Computed values

HSE06 on r²SCAN geometries predicts that an In atom (bonded to 5 O at 2.05 to 2.24 Å) (the lower in coupling of 2 such) in amorphous In-Ga mixed oxide with a molar In-to-Ga ratio of 3:1 (quenched sample no. 3, free of defects) (remark: such values missed their lab check, which had only other elements; a learned potential made the glass) has a ¹¹⁵In quadrupolar coupling constant C_Q of 102 MHz.